{"formula": "bare θ-TaN(0001), ending in Ta", "case": "F atom (bonded to 3 Ta of the surface; one of 2 alike) of reacted MoF6 (split into F4Mo (on Ta) and 2 × F (on Ta)), coverage 1.12 per nm²", "xc": "PBEsol ΔSCF on r2SCAN+rVV10 geometries", "remark": "not checked against measurements; the surface is metastable, as it has a lower form; other products may be lower", "F 1s binding energy shift relative to F bonded to Mo in gas-phase MoF6 (work function of the adsorbate-free surface added) [eV]": -2.03}
{"formula": "aminated monoclinic HfO2(001), with 3.8 bridging NH2 and 3.8 bridging OH per nm²", "case": "F atom (bonded to 2 Hf of the surface) of reacted NF3 (split into F2N (on N) and F (on Hf)), coverage 0.95 per nm²", "xc": "r2SCAN ΔSCF on r2SCAN+rVV10 geometries", "remark": "not checked against measurements; the surface is metastable, as it has a lower form; other products may be lower", "chemical shift ΔEb of the fluorine 1s binding energy relative to fluorine bonded to nitrogen in NF3 vapour [eV]": -5.53, "F 1s CLS in the initial-state approximation, relative to F bonded to N in isolated NF3 molecules [eV]": -3.66, "final-state component ΔE_final of the F 1s shift from F bonded to N in NF3 gas [eV]": -1.87}
{"formula": "Si(100)-(2×1), with one OH and one H on each dimer, and every OH on the same side of the row", "case": "F atom (bonded to Si of the surface; one of 2 alike) of reacted SF4 (split into F2S (with no bond to the surface) and 2 × F (on Si)), coverage 0.85 per nm²", "xc": "r2SCAN ΔSCF on r2SCAN+rVV10 geometries", "remark": "not checked against measurements; the surface is metastable, as it has a lower form; other products may be lower", "F 1s core-level shift vs. the mean of the 4 F atoms bonded to S in gas-phase SF4 [eV]": -3.59, "initial-state contribution to the F 1s core-level shift relative to F bonded to S in gaseous SF4, a mean over 4 such atoms [eV]": -1.72, "final-state part of the F 1s XPS binding-energy shift relative to F bonded to S in isolated SF4, mean over 4 such atoms [eV]": -1.87}
{"formula": "bare Pt(111) slab", "case": "F atom (in F5Mo; bonded to Mo; one of 5 alike) of the adsorbed product of the step MoF6 → MoF5* + F*, coverage 0.94 per nm²", "xc": "RPBE ΔSCF on r2SCAN+rVV10 geometries", "remark": "not checked against measurements; the program warned about the relaxation's electronic state; the product may have lower forms; a charge-transfer final state, so the main line may lie higher", "F 1s binding energy shift relative to F bonded to Mo in gas-phase MoF6 (work function of the adsorbate-free surface added) [eV]": -4.11}
{"formula": "clean (-111) face of ZrO2 in the monoclinic phase", "case": "F atom (bonded to C; one of 6 alike) of intact adsorbed octafluorocyclobutane, coverage 0.75 per nm²", "xc": "r2SCAN ΔSCF on r2SCAN+rVV10 geometries", "remark": "not checked against measurements", "chemical shift ΔEb of the fluorine 1s binding energy relative to fluorine bonded to carbon in C4F8 vapour [eV]": -0.35, "F 1s CLS in the initial-state approximation, relative to F bonded to C in isolated C4F8 molecules [eV]": 0.46, "final-state component ΔE_final of the F 1s shift from F bonded to C in C4F8 gas [eV]": -0.81}
{"formula": "F-terminated amorphous Al2O3 (7.2 F nm⁻²)", "case": "F atom (in CF; bonded to C) of reacted CF2 (split into CF (on Al and O) and F (on Al)), coverage 0.90 per nm²", "xc": "PBEsol ΔSCF on r2SCAN+rVV10 geometries", "remark": "not checked against measurements; one small patch, and a learned potential made the glass; the surface is metastable, as it has a lower form; other products may be lower", "chemical shift ΔEb of the fluorine 1s binding energy relative to fluorine bonded to carbon in CF2 vapour [eV]": -1.71}
{"formula": "hydroxylated anatase TiO2(001) at a terminal OH coverage of 4.7 nm⁻²", "case": "F atom (bonded to Ti of the surface; one of 2 alike) of reacted F2 (split into 2 × F (on Ti)), coverage 0.78 per nm²", "xc": "PBEsol ΔSCF on r2SCAN+rVV10 geometries", "remark": "not checked against measurements; the real surface's full reconstruction is left out; other products may be lower", "F 1s binding energy shift relative to F bonded to F in gas-phase F2 [eV]": -7.21}
{"formula": "pristine β-Ga2O3(010)", "case": "F atom (bonded to Mo; F-Mo 1.86 Å) of intact adsorbed MoF6, coverage 0.73 per nm²", "xc": "PBEsol ΔSCF on r2SCAN+rVV10 geometries", "remark": "not checked against measurements; the surface is metastable, as it has a lower form; partly dissociated, with a bond stretched by over 18%; at best metastable, as a reacted form is lower; a bond of the surface opens; less sure, as electrons probably drifted into a level that the hole pulls down", "chemical shift ΔEb of the fluorine 1s binding energy relative to fluorine bonded to molybdenum in MoF6 vapour [eV]": -3.19}